Crystal & System & Method & Remark & Initial-state O 1s core-level binding energy shift relative to the O average in the defect-free film [eV] & Initial-state chemical shift of the O 1s XPS binding energy from the same atom's defect-free value [eV] \\
\hline
amorphous In-Ga-Zn-O (In:Ga:Zn = 2:1:1) & O atom (bonded to 2 In and 1 Zn; to 2 In, 1 Ga and 1 Zn without the defect; 2.59 Å from the defect) at interstitial H (charge +1; as a hydroxyl; nearest metals Ga at 2.5 Å, In at 2.7 Å, In at 3.0 Å, In at 3.3 Å and Zn at 3.5 Å) & r2SCAN & not checked against measurements; a learned potential made the glass; without the cell's charged background, about 0.2 eV higher per unit of positive charge; with the core hole its sign may differ & -0.25 & -0.02 \\
amorphous In-Ga oxide (In:Ga = 3:1) & O atom (bonded to 3 In and 1 Ga; 3.87 Å from the defect) at interstitial H (charge +1; as a hydroxyl; nearest metals In at 2.6 Å, In at 2.7 Å, In at 2.8 Å, Ga at 2.9 Å and In at 3.5 Å) & r2SCAN & not checked against measurements; a learned potential made the glass; without the cell's charged background, about 0.2 eV higher per unit of positive charge; with the core hole its sign may differ & 0.59 & 0.05 \\
low-density amorphous InGaZnO$_{4}$ (5.24 g/cm³) & O atom (bonded to 2 In and 1 Zn; 3.96 Å from the defect) at an O vacancy (charge 0; the missing O was bonded to 3 In and 1 Zn; nearest metals In at 1.5 Å, In at 2.0 Å, Zn at 2.8 Å, In at 2.8 Å and In at 3.3 Å) & r2SCAN & not checked against measurements; a learned potential made the glass; with the core hole its sign may differ & -0.65 & 0.20 \\
amorphous In-Ga-Zn-O (In:Ga:Zn = 4:2:3) & O atom (bonded to 1 Ga and 3 Zn; 2.63 Å from the defect) at an O vacancy (charge 0; the missing O was bonded to 2 In and 2 Zn; nearest metals In at 1.7 Å, In at 2.2 Å, Zn at 2.2 Å, Zn at 2.6 Å and In at 3.4 Å) & r2SCAN & not checked against measurements; a learned potential made the glass; with the core hole its sign may differ & 0.53 & 0.40 \\
amorphous Ga2O3 & O atom (bonded to 3 Ga; 3.22 Å from the defect) at an O vacancy holding one H (charge -1; as H on metal; the missing O was bonded to 3 Ga; nearest metals Ga at 1.6 Å, Ga at 1.9 Å, Ga at 2.4 Å, Ga at 3.2 Å and Ga at 3.5 Å) & r2SCAN & not checked against measurements; a learned potential made the glass; metals trap two of the electrons, and in HSE06 such forms are almost never as stable as charge +1; without the cell's charged background, about 0.2 eV higher per unit of positive charge; with the core hole its sign may differ & 0.12 & 0.06 \\
amorphous form of In$_{2}$O$_{3}$ & O atom (bonded to 3 In; 3.03 Å from the defect) at interstitial H (charge +1; as a hydroxyl; nearest metals In at 2.7 Å, In at 2.7 Å, In at 2.7 Å, In at 2.8 Å and In at 2.9 Å) & r2SCAN & not checked against measurements; a learned potential made the glass; without the cell's charged background, about 0.2 eV higher per unit of positive charge; with the core hole its sign may differ & 0.10 & 0.07 \\
amorphous In-Ga-Zn oxide (In:Ga:Zn = 3:1:1) & O atom (bonded to 4 In; 3.28 Å from the defect) at an O vacancy holding one H (charge -1; as H on metal; the missing O was bonded to 3 In; nearest metals In at 1.8 Å, In at 2.0 Å, In at 2.5 Å, Zn at 2.6 Å and In at 3.6 Å) & r2SCAN & not checked against measurements; a learned potential made the glass; metals trap two of the electrons, and in HSE06 such forms are almost never as stable as charge +1; without the cell's charged background, about 0.2 eV higher per unit of positive charge; with the core hole its sign may differ & 0.22 & -0.03 \\
amorphous In-Ga-Zn-O (In:Ga:Zn = 1:3:2) & O atom (bonded to 1 In, 1 Ga and 2 Zn; 2.65 Å from the defect) at interstitial H (charge -1; as H on metal; nearest metals Ga at 1.6 Å, Zn at 2.0 Å, Ga at 2.6 Å, Ga at 2.9 Å and Ga at 3.0 Å) & r2SCAN & not checked against measurements; a learned potential made the glass; usually not the lowest form at this charge; without the cell's charged background, about 0.2 eV higher per unit of positive charge; with the core hole its sign may differ & -0.21 & -0.03 \\
amorphous In-Ga-Zn-O (In:Ga:Zn = 3:1:2) & O atom (bonded to 1 In, 1 Ga and 2 Zn; 3.16 Å from the defect) at interstitial H (charge -1; as a hydroxyl; nearest metals Zn at 2.2 Å, In at 2.4 Å, In at 2.6 Å, In at 2.7 Å and Ga at 3.0 Å) & r2SCAN & not checked against measurements; a learned potential made the glass; metals trap two of the electrons, and in HSE06 such forms are almost never as stable as charge +1; without the cell's charged background, about 0.2 eV higher per unit of positive charge; with the core hole its sign may differ & 0.14 & -0.07 \\
amorphous In-Ga-Zn-O (In:Ga:Zn = 1:3:6) & O atom (bonded to 3 Ga and 1 Zn; to 2 Ga and 1 Zn without the defect; 2.95 Å from the defect) at an O vacancy (charge 0; the missing O was bonded to 1 Ga and 3 Zn; nearest metals Zn at 1.5 Å, Zn at 1.6 Å, Zn at 1.9 Å, Ga at 2.6 Å and Zn at 3.1 Å) & r2SCAN & not checked against measurements; a learned potential made the glass; includes a lasting rearrangement of the glass; with the core hole its sign may differ & 0.43 & 0.27 \\
amorphous In-Ga-Zn-O (In:Ga:Zn = 1:1:4) & O atom (bonded to 1 Ga and 2 Zn; 2.91 Å from the defect) at an O vacancy holding two H (charge +2; as one H on metal and a hydroxyl; the missing O was bonded to 2 Ga and 1 Zn; nearest metals Ga at 1.8 Å, Zn at 1.9 Å, Ga at 2.0 Å, Ga at 3.2 Å and Ga at 3.4 Å) & r2SCAN & not checked against measurements; a learned potential made the glass; without the cell's charged background, about 0.2 eV higher per unit of positive charge; with the core hole its sign may differ & -0.02 & 0.32 \\
amorphous In-Ga-Zn-O (In:Ga:Zn = 1:1:2) & O atom (bonded to 2 In and 2 Zn; to 1 In and 2 Zn without the defect; 3.06 Å from the defect) at an O vacancy holding one H (charge +1; as H on metal; the missing O was bonded to 2 In and 2 Zn; nearest metals In at 1.9 Å, Zn at 2.5 Å, In at 2.6 Å, Zn at 3.0 Å and Zn at 3.4 Å) & r2SCAN & not checked against measurements; a learned potential made the glass; without the cell's charged background, about 0.2 eV higher per unit of positive charge; with the core hole its sign may differ & -0.10 & 0.11 \\